First-principles data

We ran DFT (r2SCAN) on Th2In (I4/mcm) and found that its magnetic moment is 0.00 μ_B/atom.
We ran anisotropic Eliashberg theory in PBEsol on Hf3Te2 (I4/mmm) and found that its critical temperature within the anisotropic Migdal–Eliashberg formalism is 0.1 K.
When Na3TlF6 (R3) (gap: HSE06, wavelength: 589, thickness: 500) is calculated with an independent-particle absorption spectrum (r2SCAN+rVV10, shifted to HSE06's gap), the V-number is 49.0.
When Li2In3 (P4/mmm) is calculated with DFT (PBEsol), the magnetic moment is 0.00 μ_B/atom.